Simulation summary

When a sheet of BiSbSeS₂ is calculated with LDA (remark: doubtful: it includes the strain energy of another functional's geometry), the mixing energy relative to isostructural BiSbS₃ and BiSbSe₃ sheets is -2.909 meV per atom.